Within rVV10, a neutral tungsten vacancy defect in Co9Nb2W (P4/mmm) (pure-element reservoirs, 48-atom supercell) (remark: doubtful: it includes the strain energy of another functional's geometry) is found to have an E_f of 2.56 eV.